Computed values

a-Si₃N₄ with mixed NH₂/NH termination (restructured, 3.4 NH₂ groups/nm² exchanged for F), 1.16 nm^2 surface supercell | rev-vdW-DF2//r2SCAN+rVV10 (remark: a rebuilt layer, which a real surface needn't reach; one patch of a glass that a learned potential made; the starting surface has a lower form) | vacuum-level shift ΔE_vac from the unmodified surface, with the slab-interior potential as reference: 1.03 eV
GaN(10-10), with one NH2 on each top Ga and one H on each top N, after replacing 2.0 NH2 per nm² by Br, 0.99 nm² cell | rev-vdW-DF2//r2SCAN+rVV10 | vacuum-level shift ΔE_vac from the unmodified surface, with the slab-interior potential as reference: 0.82 eV
4H-SiC(0001) with a full H monolayer on the surface Si atoms, after 1.0 nm⁻² of the H have been replaced by I, 0.98 nm^2 surface supercell | rev-vdW-DF2//r2SCAN+rVV10 (remark: on the hexagonally stacked one of this polytype's two terraces; r2SCAN+rVV10 missed its lab check on level shifts) | vacuum-level shift ΔE_vac from the unmodified surface, with the slab-interior potential as reference: 0.11 eV
hydroxylated MgO(111) surface (13.1 bridging OH per nm²) after adsorption of 6.6 HCl per nm², 0.92 nm^2 surface supercell | HSE06//r2SCAN+rVV10 (remark: a rebuilt layer, which a real surface needn't reach) | vacuum-level shift ΔE_vac from the unmodified surface, with the slab-interior potential as reference: 4.02 eV
initially bare α-Al2O3(1-102), after adsorbing 1.6 HBr per nm², 1.22 nm² cell | rev-vdW-DF2//r2SCAN+rVV10 | vacuum-level shift ΔE_vac from the unmodified surface, with the slab-interior potential as reference: 0.92 eV
initially bare rutile SnO2(110), after replacing 3.1 O per nm² by S, 1.29 nm^2 surface supercell | r2SCAN+rVV10 (remark: sensitive to the slab's thickness) | vacuum-level shift ΔE_vac from the unmodified surface, with the slab-interior potential as reference: -0.24 eV
reconstructed (101) surface of α-cristobalite SiO₂ with NH₂, with 2.5 HCl per nm² adsorbed, 1.63 nm^2 surface supercell | rev-vdW-DF2//r2SCAN+rVV10 (remark: the surface is metastable, as it has a lower form) | vacuum-level shift ΔE_vac from the unmodified surface, with the slab-interior potential as reference: 1.28 eV
a rearranged form of amorphous InGaZnO4 with OH, after adsorbing 6.9 HCl per nm², 1.16 nm² cell | HSE06//r2SCAN+rVV10 (remark: a rebuilt layer, which a real surface needn't reach; one patch of a glass that a learned potential made) | vacuum-level shift ΔE_vac from the unmodified surface, with the slab-interior potential as reference: 1.76 eV